Relaxed structures from a DFT study of Ti on Si's site next to interstitial C in SiC (P63mc)

They can include metastable forms and reference structures, such as a clean host or a free molecule. Learned potentials proposed many of the starting structures, and made any amorphous part.

A periodic cell (C201Si199Ti), relaxed in DD-r2SCAN (15.1% exact exchange):
401
Lattice="15.3472 0 0 -7.6736 13.291 0 0 0 20.0951" pbc="T T T"
Si 7.671 2.657 -0.001
Si 3.066 5.314 0.001
Si 1.531 7.973 0
Si 4.6 7.972 -0.002
Si -0.004 10.631 0.001
Si 3.065 10.631 -0.002
Si -4.61 13.288 0.028
C 6.147 0.002 1.872
C 9.206 0.001 1.88
C 12.265 0 1.874
C 15.317 0.004 1.852
C 1.515 2.666 1.864
C 4.61 2.665 1.872
C 7.67 2.657 1.885
C 10.738 2.658 1.882
C 13.805 2.657 1.879
C -0.008 5.316 1.88
C 3.065 5.313 1.885
C 6.138 5.315 1.88
C 9.205 5.313 1.882
C 12.273 5.314 1.881
C -1.539 7.969 1.88
C 1.529 7.972 1.883
C 4.598 7.97 1.881
C 7.667 7.964 1.874
C 10.738 7.969 1.879
C -3.072 10.613 1.864
C -0.005 10.631 1.885
C 3.062 10.63 1.881
C 6.13 10.628 1.878
C 9.196 10.605 1.852
C -4.616 13.285 1.956
Si -0.009 1.767 2.503
Si 3.059 1.826 2.497
Si 6.136 1.771 2.514
Si 9.206 1.771 2.512
Si 12.271 1.77 2.509
Si -1.54 4.428 2.51
Si 1.524 4.434 2.513
Si 4.606 4.435 2.516
Si 7.671 4.429 2.512
Si 10.74 4.429 2.511
Si -3.074 7.085 2.51
Si -0.006 7.085 2.511
Si 3.064 7.086 2.512
Si 6.134 7.085 2.508
Si 9.203 7.085 2.509
Si -4.614 9.742 2.503
Si -1.538 9.736 2.513
Si 1.529 9.744 2.512
Si 4.596 9.742 2.508
Si 7.661 9.732 2.505
Si -6.214 12.362 2.485
Si -3.028 12.37 2.497
Si 0.005 12.404 2.516
Si 3.063 12.403 2.508
Si 6.119 12.402 2.505
C 3.062 1.966 4.344
C -6.345 12.286 4.302
C -2.905 12.302 4.344
C -0.007 1.762 4.397
C 6.139 1.773 4.41
C 9.21 1.773 4.404
C 12.271 1.77 4.4
C -1.54 4.428 4.401
C 7.675 4.432 4.404
C 10.741 4.43 4.402
C 1.513 4.453 4.405
C 4.621 4.456 4.405
C -3.074 7.085 4.401
C -0.005 7.086 4.401
C 3.062 7.086 4.402
C 6.13 7.085 4.396
C 9.203 7.084 4.4
C -4.617 9.746 4.397
C -1.526 9.717 4.405
C 1.529 9.742 4.402
C 4.588 9.738 4.397
C 7.639 9.703 4.391
C 0.03 12.407 4.405
C 3.062 12.4 4.396
C 6.084 12.398 4.391
Ti -4.611 13.287 4.742
Si 9.222 -0.001 5.022
Si 1.517 2.683 5.016
Si 4.615 2.686 5.031
Si 7.679 2.661 5.027
Si 10.744 2.66 5.023
Si 13.808 2.653 5.018
Si -0.01 5.323 5.023
Si 3.067 5.316 5.021
Si 6.145 5.329 5.022
Si 9.21 5.317 5.023
Si 12.275 5.315 5.021
Si -1.534 7.963 5.023
Si 1.529 7.972 5.021
Si 4.596 7.97 5.018
Si 7.659 7.958 5.019
Si 10.736 7.974 5.018
Si -3.058 10.606 5.016
Si -0.002 10.632 5.021
Si 3.061 10.629 5.018
Si 6.121 10.623 5.01
Si 9.157 10.609 5.003
Si -1.506 13.287 5.031
Si 4.582 13.287 5.019
Si 7.627 13.259 5.003
C 3.766 0.403 6.566
C -5.053 13.032 6.737
C 6.282 0.004 6.926
C 9.254 0.001 6.908
C 1.543 2.636 6.911
C -1.535 2.657 6.907
C 7.7 2.674 6.917
C 10.755 2.662 6.91
C 4.679 2.781 6.926
C -3.065 5.319 6.908
C -0.001 5.315 6.909
C 3.067 5.313 6.91
C 9.217 5.325 6.91
C 6.162 5.356 6.908
C -4.606 7.976 6.907
C -1.537 7.976 6.909
C 1.53 7.972 6.907
C 4.595 7.97 6.905
C 7.661 7.962 6.905
C -0.004 10.633 6.91
C 3.061 10.628 6.905
C 6.114 10.619 6.9
C 9.144 10.563 6.898
C -3.085 10.651 6.911
C 4.586 13.287 6.905
C 7.581 13.271 6.898
Si 1.389 0.872 7.545
Si 7.767 0.897 7.549
Si 10.759 0.89 7.54
Si 13.77 0.883 7.534
Si 0.001 3.543 7.536
Si 3.084 3.547 7.55
Si 12.285 3.55 7.536
Si 6.195 3.62 7.549
Si 9.23 3.557 7.539
Si -1.534 6.203 7.539
Si 1.535 6.202 7.535
Si 4.606 6.205 7.536
Si 7.684 6.215 7.54
Si 10.751 6.206 7.536
Si 9.184 8.826 7.534
Si -3.07 8.863 7.536
Si -0.001 8.861 7.535
Si 3.064 8.858 7.533
Si 6.129 8.852 7.532
Si -4.69 11.4 7.545
Si -1.526 11.531 7.55
Si 1.537 11.52 7.536
Si 4.592 11.515 7.532
Si 7.638 11.499 7.53
Si 4.944 1.083 7.637
C 1.531 0.887 9.416
C 7.7 0.897 9.44
C 10.753 0.891 9.432
C 13.81 0.888 9.427
C 0.004 3.545 9.427
C 3.078 3.544 9.438
C 12.285 3.548 9.427
C 6.161 3.562 9.44
C 9.222 3.553 9.431
C -1.531 6.205 9.428
C 1.538 6.203 9.427
C 4.608 6.203 9.429
C 7.682 6.209 9.432
C 10.75 6.207 9.427
C -3.067 8.864 9.427
C 0.001 8.863 9.427
C 3.069 8.861 9.425
C 6.138 8.86 9.425
C 9.208 8.858 9.427
C -4.605 11.516 9.416
C -1.531 11.527 9.438
C 1.537 11.523 9.429
C 4.603 11.519 9.425
C 7.669 11.517 9.424
C 4.653 0.915 9.459
Si 3.083 0.008 10.013
Si -1.532 2.66 10.048
Si 1.538 2.662 10.048
Si -3.065 5.319 10.049
Si 0.003 5.318 10.048
Si -4.602 7.977 10.048
Si -1.532 7.977 10.048
Si 1.536 7.976 10.047
Si 4.604 7.976 10.048
Si -3.065 10.634 10.048
Si 3.07 10.633 10.048
Si 6.135 10.631 10.047
Si 9.201 10.631 10.049
Si 7.668 13.286 10.049
Si 6.173 0.003 10.075
Si 9.225 0.002 10.058
Si 12.281 0 10.051
Si 4.623 2.687 10.075
Si 7.693 2.67 10.059
Si 10.753 2.663 10.051
Si 3.073 5.321 10.051
Si 6.149 5.33 10.058
Si 9.217 5.323 10.051
Si 7.674 7.978 10.051
Si 0.005 10.634 10.051
C 0.003 0.001 11.929
C 3.079 0.006 11.908
C 6.153 0.003 11.947
C 9.216 0.001 11.939
C 12.282 0 11.934
C -1.531 2.659 11.932
C 1.539 2.658 11.93
C 4.613 2.669 11.947
C 7.682 2.663 11.94
C 10.748 2.661 11.934
C -3.066 5.319 11.932
C 0.003 5.317 11.931
C 3.072 5.319 11.935
C 6.143 5.323 11.939
C 9.213 5.32 11.934
C -4.602 7.978 11.932
C -1.533 7.977 11.931
C 1.536 7.976 11.931
C 4.605 7.976 11.932
C 7.675 7.979 11.934
C -6.137 10.636 11.929
C -3.068 10.637 11.93
C 0.003 10.635 11.935
C 3.071 10.633 11.932
C 6.14 10.634 11.931
Si 0.003 1.774 12.559
Si 3.075 1.775 12.557
Si 6.148 1.778 12.57
Si 9.215 1.774 12.565
Si 12.282 1.773 12.561
Si -1.532 4.432 12.56
Si 1.537 4.432 12.561
Si 4.608 4.44 12.57
Si 7.679 4.436 12.565
Si 10.747 4.433 12.562
Si -3.067 7.09 12.56
Si 0.002 7.09 12.56
Si 3.07 7.091 12.562
Si 6.14 7.094 12.564
Si 9.211 7.092 12.561
Si -4.602 9.749 12.559
Si -1.532 9.749 12.561
Si 1.537 9.747 12.562
Si 4.605 9.748 12.561
Si 7.675 9.75 12.561
Si -6.132 12.41 12.551
Si -3.065 12.409 12.557
Si 0.01 12.404 12.57
Si 3.075 12.404 12.564
Si 6.142 12.405 12.561
C 0.002 1.773 14.448
C 3.072 1.772 14.448
C 12.279 1.772 14.449
C -1.534 4.431 14.448
C -3.068 7.089 14.448
C 0.001 7.089 14.449
C 9.209 7.09 14.449
C -4.603 9.748 14.448
C 4.604 9.747 14.45
C 7.675 9.749 14.449
C -6.134 12.408 14.443
C -3.069 12.407 14.448
C 6.141 12.406 14.449
C 6.142 1.774 14.456
C 9.211 1.773 14.453
C 1.536 4.43 14.45
C 4.605 4.433 14.456
C 7.675 4.433 14.453
C 10.744 4.432 14.45
C 3.069 7.09 14.451
C 6.139 7.091 14.452
C -1.534 9.748 14.45
C 1.535 9.747 14.451
C 0.003 12.405 14.456
C 3.071 12.404 14.452
Si 0.003 0.001 15.069
Si 3.071 0.001 15.071
Si 6.14 0.001 15.074
Si 9.211 0 15.074
Si 12.279 0 15.07
Si -1.534 2.659 15.068
Si 1.536 2.658 15.071
Si 4.605 2.659 15.074
Si 7.677 2.66 15.074
Si 10.745 2.659 15.072
Si -3.068 5.317 15.07
Si 0.001 5.317 15.07
Si 3.069 5.318 15.073
Si 6.14 5.319 15.074
Si 9.21 5.318 15.072
Si -4.603 7.975 15.068
Si -1.534 7.975 15.07
Si 1.535 7.975 15.072
Si 4.604 7.976 15.072
Si 7.674 7.976 15.07
Si -6.137 10.635 15.069
Si -3.07 10.635 15.071
Si 0.001 10.632 15.073
Si 3.07 10.632 15.072
Si 6.139 10.633 15.07
C -1.536 2.659 16.949
C -4.605 7.973 16.949
C 0 0 16.953
C 3.069 0 16.954
C 6.136 0 16.958
C 9.208 -0.001 16.955
C 12.276 -0.001 16.951
C 1.534 2.657 16.955
C 4.603 2.656 16.958
C 7.674 2.659 16.955
C 10.742 2.659 16.954
C -3.07 5.316 16.953
C -0.001 5.317 16.952
C 3.068 5.316 16.955
C 6.138 5.317 16.955
C 9.208 5.316 16.954
C -1.535 7.974 16.952
C 1.533 7.974 16.955
C 4.602 7.974 16.955
C 7.672 7.974 16.951
C -6.139 10.633 16.953
C -3.072 10.634 16.955
C -0.001 10.632 16.955
C 3.067 10.632 16.955
C 6.136 10.632 16.952
Si 1.536 0.884 17.586
Si 4.6 0.884 17.589
Si 7.673 0.887 17.582
Si 10.742 0.886 17.582
Si 13.809 0.887 17.576
Si -0.003 3.545 17.579
Si 3.068 3.545 17.584
Si 6.139 3.544 17.582
Si 9.208 3.544 17.584
Si 12.276 3.544 17.581
Si -1.536 6.202 17.581
Si 1.533 6.202 17.584
Si 4.602 6.202 17.584
Si 7.673 6.202 17.582
Si 10.742 6.202 17.581
Si -3.071 8.858 17.579
Si -0.002 8.86 17.584
Si 3.067 8.86 17.584
Si 6.137 8.86 17.582
Si 9.207 8.858 17.576
Si -4.606 11.521 17.586
Si -1.536 11.518 17.584
Si 1.533 11.518 17.584
Si 4.602 11.518 17.582
Si 7.671 11.517 17.579
C 1.533 0.883 19.48
C 4.597 0.882 19.484
C 7.672 0.887 19.469
C 10.738 0.886 19.469
C 13.803 0.888 19.46
C -0.007 3.545 19.465
C 3.066 3.543 19.471
C 6.138 3.543 19.469
C 9.206 3.543 19.472
C 12.273 3.544 19.47
C -1.538 6.201 19.47
C 1.531 6.201 19.473
C 4.601 6.2 19.473
C 7.671 6.199 19.469
C 10.74 6.199 19.47
C -3.073 8.855 19.465
C -0.003 8.859 19.473
C 3.066 8.859 19.473
C 6.135 8.858 19.47
C 9.205 8.852 19.46
C -4.608 11.52 19.48
C -1.538 11.517 19.471
C 1.531 11.518 19.473
C 4.599 11.518 19.47
C 7.668 11.516 19.465
Si 6.141 0 20.09
Si 9.205 0 20.092
Si 12.271 0 20.088
Si 15.332 0.001 20.079
Si 1.525 2.661 20.085
Si 4.605 2.66 20.09
Si 10.74 2.657 20.093
Si 13.807 2.657 20.09
Si -0.005 5.315 20.092
Si 6.137 5.314 20.092
Si 9.206 5.314 20.093
Si 12.274 5.315 20.092
Si -1.539 7.972 20.092
Si 7.67 7.97 20.088
Si 10.739 7.971 20.09
Si -3.072 10.624 20.085
Si 6.134 10.63 20.09
Si 9.201 10.62 20.079

A periodic cell (C201Si199Ti, charge -1, net moment 1 μB), relaxed in DD-r2SCAN (15.1% exact exchange):
401
Lattice="15.3472 0 0 -7.6736 13.291 0 0 0 20.0951" pbc="T T T"
Si 9.205 0.001 -0.001
Si 7.671 2.658 0.001
Si 10.74 2.658 0
Si -0.005 5.315 -0.001
Si 3.066 5.313 0.003
Si 6.137 5.314 -0.001
Si 9.206 5.315 0
Si 12.275 5.315 -0.001
Si -1.539 7.973 -0.001
Si 1.531 7.973 0.002
Si 4.6 7.972 0
Si -0.005 10.633 0.003
Si 3.065 10.632 0
Si 6.135 10.631 -0.002
Si -4.609 13.289 0.027
C 6.149 0.004 1.866
C 9.206 0.001 1.88
C 12.267 0 1.875
C 15.321 0.003 1.856
C 1.515 2.666 1.861
C 4.612 2.666 1.866
C 7.671 2.658 1.885
C 10.739 2.658 1.882
C 13.805 2.657 1.88
C -0.007 5.316 1.88
C 3.065 5.313 1.885
C 6.138 5.315 1.88
C 9.206 5.314 1.882
C 12.274 5.315 1.882
C -1.539 7.97 1.88
C 1.529 7.972 1.884
C 4.598 7.971 1.881
C 7.668 7.966 1.875
C 10.738 7.97 1.88
C -3.074 10.613 1.861
C -0.006 10.632 1.885
C 3.062 10.631 1.881
C 6.13 10.629 1.878
C 9.197 10.61 1.856
C -4.613 13.287 1.935
Si -0.006 1.766 2.508
Si 3.062 1.82 2.498
Si 6.134 1.77 2.517
Si 9.205 1.771 2.515
Si 12.273 1.77 2.511
Si -1.539 4.428 2.512
Si 1.525 4.43 2.515
Si 4.606 4.431 2.52
Si 7.671 4.429 2.515
Si 10.74 4.429 2.513
Si -3.075 7.087 2.512
Si -0.007 7.085 2.513
Si 3.064 7.084 2.514
Si 6.134 7.085 2.51
Si 9.203 7.086 2.511
Si -4.613 9.746 2.508
Si -1.541 9.74 2.515
Si 1.527 9.745 2.514
Si 4.596 9.743 2.51
Si 7.663 9.736 2.51
Si -6.198 12.371 2.502
Si -3.032 12.375 2.498
Si 0.001 12.407 2.52
Si 3.063 12.404 2.51
Si 6.123 12.403 2.51
C 3.064 1.971 4.324
C -6.335 12.293 4.317
C -2.9 12.302 4.324
C -0.007 1.762 4.399
C 6.14 1.774 4.411
C 9.211 1.774 4.405
C 12.271 1.77 4.401
C -1.54 4.428 4.402
C 7.676 4.433 4.405
C 10.742 4.43 4.403
C 1.512 4.453 4.405
C 4.622 4.455 4.406
C -3.075 7.086 4.402
C -0.006 7.086 4.402
C 3.061 7.086 4.402
C 6.13 7.086 4.396
C 9.203 7.085 4.401
C -4.618 9.747 4.399
C -1.527 9.717 4.405
C 1.528 9.742 4.402
C 4.587 9.737 4.397
C 7.639 9.704 4.393
C 0.03 12.409 4.406
C 3.062 12.4 4.396
C 6.084 12.397 4.393
Ti 3.084 0.009 4.837
Si 9.22 -0.001 5.024
Si 1.527 2.675 5.016
Si 4.609 2.678 5.041
Si 7.676 2.661 5.03
Si 10.744 2.66 5.025
Si 13.811 2.651 5.021
Si -0.009 5.322 5.023
Si 3.068 5.312 5.021
Si 6.144 5.328 5.024
Si 9.21 5.318 5.025
Si 12.276 5.316 5.022
Si -1.535 7.965 5.023
Si 1.528 7.972 5.022
Si 4.595 7.969 5.019
Si 7.658 7.959 5.021
Si 10.736 7.978 5.021
Si -3.06 10.619 5.016
Si -0.005 10.635 5.021
Si 3.059 10.629 5.019
Si 6.12 10.623 5.012
Si 9.157 10.614 5.014
Si -1.516 13.286 5.041
Si 4.582 13.286 5.021
Si 7.632 13.257 5.014
C 3.764 0.402 6.584
C -5.087 13.013 6.824
C 6.307 0.015 6.931
C 9.262 0.003 6.91
C 1.544 2.633 6.909
C 7.71 2.68 6.919
C 10.758 2.664 6.912
C 13.812 2.657 6.909
C 4.701 2.798 6.931
C -3.065 5.32 6.908
C -0.001 5.314 6.91
C 3.067 5.31 6.91
C 9.22 5.327 6.912
C 6.167 5.362 6.91
C -1.538 7.976 6.91
C 1.528 7.972 6.908
C 4.592 7.968 6.906
C 7.656 7.954 6.907
C 10.741 7.976 6.909
C 9.125 10.538 6.904
C -0.007 10.635 6.91
C 3.058 10.627 6.906
C 6.107 10.615 6.901
C -3.087 10.655 6.909
C 4.577 13.287 6.907
C 7.549 13.268 6.904
Si 1.384 0.852 7.536
Si 7.775 0.9 7.548
Si 10.758 0.89 7.54
Si 13.76 0.88 7.535
Si 0.008 3.538 7.533
Si 3.092 3.533 7.544
Si 6.201 3.626 7.548
Si 9.234 3.56 7.539
Si 12.288 3.55 7.535
Si -1.532 6.205 7.537
Si 1.536 6.199 7.533
Si 4.606 6.201 7.534
Si 7.684 6.215 7.54
Si 10.753 6.209 7.535
Si 9.176 8.82 7.535
Si -3.072 8.872 7.533
Si -0.004 8.865 7.533
Si 3.062 8.857 7.532
Si 6.127 8.85 7.531
Si -4.71 11.406 7.536
Si -1.534 11.545 7.544
Si 1.534 11.523 7.534
Si 4.588 11.515 7.531
Si 7.634 11.497 7.528
Si 4.936 1.079 7.615
C 1.519 0.892 9.424
C 7.703 0.899 9.441
C 10.752 0.892 9.433
C 13.804 0.888 9.43
C 0.003 3.546 9.426
C 3.077 3.541 9.437
C 12.285 3.55 9.428
C 6.164 3.564 9.441
C 9.224 3.554 9.432
C -1.531 6.205 9.429
C 1.537 6.202 9.427
C 4.608 6.202 9.429
C 7.682 6.208 9.433
C 10.75 6.207 9.428
C -3.067 8.863 9.426
C 0.001 8.864 9.427
C 3.068 8.861 9.426
C 6.137 8.859 9.426
C 9.205 8.854 9.43
C -4.608 11.504 9.424
C -1.534 11.528 9.437
C 1.536 11.524 9.429
C 4.601 11.519 9.426
C 7.667 11.516 9.426
C 4.653 0.915 9.454
Si 3.079 0.006 9.996
Si -1.532 2.659 10.046
Si 1.536 2.657 10.046
Si -3.065 5.32 10.047
Si 0.003 5.317 10.045
Si 3.073 5.316 10.047
Si -4.603 7.978 10.046
Si -1.534 7.978 10.045
Si 1.535 7.975 10.045
Si 4.603 7.975 10.046
Si -3.07 10.636 10.046
Si 0.001 10.637 10.047
Si 3.068 10.633 10.046
Si 6.135 10.632 10.045
Si 9.203 10.63 10.047
Si 7.668 13.289 10.047
Si 6.168 0.007 10.067
Si 9.223 0.004 10.057
Si 12.279 0 10.051
Si 4.624 2.681 10.067
Si 7.693 2.67 10.057
Si 10.753 2.663 10.05
Si 6.149 5.329 10.057
Si 9.217 5.324 10.05
Si 7.674 7.977 10.051
C 0 0 11.932
C 3.078 0.006 11.904
C 6.152 0.003 11.945
C 9.216 0.001 11.94
C 12.28 -0.001 11.936
C -1.532 2.66 11.932
C 1.538 2.66 11.932
C 4.613 2.669 11.945
C 7.682 2.664 11.941
C 10.748 2.661 11.935
C -3.066 5.319 11.933
C 0.003 5.318 11.931
C 3.072 5.319 11.934
C 6.143 5.324 11.94
C 9.213 5.321 11.935
C -4.602 7.978 11.932
C -1.533 7.977 11.931
C 1.535 7.976 11.931
C 4.604 7.976 11.932
C 7.673 7.978 11.936
C -6.14 10.634 11.932
C -3.067 10.636 11.932
C 0.003 10.635 11.934
C 3.07 10.633 11.932
C 6.138 10.633 11.932
Si -6.132 12.41 12.547
Si 0.003 1.773 12.558
Si 3.075 1.773 12.552
Si 6.147 1.777 12.567
Si 9.215 1.774 12.565
Si 12.282 1.773 12.561
Si -1.532 4.432 12.559
Si 1.537 4.431 12.56
Si 4.607 4.438 12.568
Si 7.678 4.436 12.565
Si 10.747 4.433 12.561
Si -3.068 7.091 12.559
Si 0.001 7.09 12.558
Si 3.07 7.09 12.56
Si 6.14 7.094 12.564
Si 9.21 7.093 12.561
Si -1.533 9.75 12.56
Si 1.536 9.747 12.56
Si 4.604 9.747 12.56
Si -4.603 9.75 12.558
Si 7.674 9.75 12.561
Si -3.067 12.41 12.552
Si 0.008 12.405 12.568
Si 3.074 12.404 12.564
Si 6.141 12.404 12.561
C 0.001 1.773 14.448
C 3.072 1.772 14.446
C -1.534 4.432 14.449
C -3.069 7.09 14.449
C 0 7.09 14.448
C -4.604 9.748 14.448
C -6.135 12.408 14.442
C -3.069 12.408 14.446
C 6.142 1.775 14.454
C 9.211 1.773 14.453
C 12.279 1.772 14.45
C 1.536 4.431 14.45
C 4.605 4.434 14.456
C 7.675 4.433 14.453
C 10.744 4.432 14.451
C 3.069 7.09 14.45
C 6.138 7.092 14.453
C 9.208 7.091 14.45
C -1.534 9.748 14.45
C 1.535 9.747 14.45
C 4.604 9.747 14.45
C 7.674 9.749 14.45
C 0.003 12.405 14.456
C 3.071 12.404 14.453
C 6.14 12.405 14.45
Si 0.003 0.001 15.068
Si 3.071 0.002 15.068
Si 6.139 0.001 15.072
Si 9.211 0 15.073
Si 12.279 0 15.071
Si -1.534 2.659 15.068
Si 1.536 2.658 15.069
Si 4.605 2.659 15.072
Si 7.676 2.66 15.073
Si 10.745 2.659 15.072
Si -3.068 5.318 15.07
Si 0.001 5.318 15.069
Si 3.069 5.318 15.073
Si 6.139 5.319 15.073
Si 9.21 5.319 15.072
Si -4.604 7.976 15.068
Si -1.534 7.976 15.069
Si 1.534 7.975 15.071
Si 4.603 7.976 15.072
Si 7.673 7.977 15.071
Si -6.138 10.636 15.068
Si -3.07 10.635 15.069
Si 0.001 10.633 15.073
Si 3.069 10.632 15.072
Si 6.138 10.633 15.071
C -1.537 2.659 16.95
C -4.605 7.974 16.95
C 0 0 16.952
C 3.069 0 16.952
C 6.137 0.001 16.955
C 9.208 0 16.955
C 12.276 0 16.952
C 1.534 2.657 16.953
C 4.603 2.657 16.955
C 7.674 2.659 16.953
C 10.742 2.659 16.954
C -3.07 5.317 16.953
C -0.001 5.317 16.952
C 3.068 5.317 16.955
C 6.138 5.317 16.955
C 9.208 5.317 16.954
C -1.535 7.974 16.952
C 1.533 7.974 16.955
C 4.602 7.974 16.955
C 7.672 7.974 16.952
C -6.139 10.634 16.952
C -3.071 10.634 16.953
C -0.001 10.632 16.955
C 3.067 10.632 16.955
C 6.136 10.632 16.953
Si 1.535 0.884 17.585
Si 4.6 0.884 17.588
Si 7.673 0.887 17.582
Si 10.742 0.887 17.583
Si 13.81 0.887 17.578
Si -0.003 3.545 17.579
Si 3.068 3.544 17.584
Si 6.139 3.545 17.582
Si 9.208 3.545 17.584
Si 12.277 3.545 17.583
Si -1.536 6.202 17.582
Si 1.533 6.202 17.585
Si 4.602 6.202 17.585
Si 7.673 6.202 17.583
Si 10.742 6.203 17.583
Si -3.071 8.859 17.579
Si -0.002 8.86 17.585
Si 3.067 8.86 17.585
Si 6.137 8.86 17.583
Si 9.207 8.859 17.578
Si -4.606 11.522 17.585
Si -1.536 11.519 17.584
Si 1.533 11.519 17.585
Si 4.602 11.519 17.583
Si 7.671 11.518 17.581
C 1.533 0.883 19.476
C 4.598 0.883 19.479
C 7.674 0.888 19.467
C 10.739 0.887 19.47
C 13.804 0.888 19.462
C -0.008 3.545 19.464
C 3.066 3.544 19.47
C 6.14 3.544 19.467
C 9.206 3.544 19.473
C 12.274 3.544 19.471
C -1.538 6.201 19.47
C 1.532 6.201 19.473
C 4.601 6.2 19.473
C 7.671 6.2 19.47
C 10.74 6.2 19.471
C -3.073 8.855 19.464
C -0.003 8.86 19.473
C 3.065 8.859 19.473
C 6.135 8.858 19.471
C 9.205 8.854 19.462
C -4.608 11.52 19.476
C -1.538 11.518 19.47
C 1.531 11.519 19.473
C 4.599 11.518 19.471
C 7.668 11.517 19.466
Si 6.141 0.002 20.091
Si 12.273 0.001 20.091
Si 15.336 0.001 20.085
Si 1.525 2.66 20.087
Si 4.606 2.66 20.091
Si 13.808 2.657 20.092
Si 7.671 7.971 20.091
Si 10.739 7.972 20.092
Si -3.073 10.625 20.087
Si 9.203 10.624 20.085
